Computed values

PET-OMAD-S (machine-learned potential) gives Ti2W3Si2C7 (#160) (under 1.5 GPa) a volume of 12.0 Å^3/atom.